Simulation summary

r2SCAN gives a neutral Cu interstitial in WOI3 [P42/mnm] (40-atom cell) (remark: doubtful: the cells may be in different spin or electronic states, so their differences needn't come from the stated change) a N(E) within ~0.4 eV of EF of 0.242 states/eV per atom.
LDA gives pyrochlore Sc2Si2O7 (remark: doubtful: it includes the strain energy of another functional's geometry) a heat of formation of -3.52 eV atom⁻¹.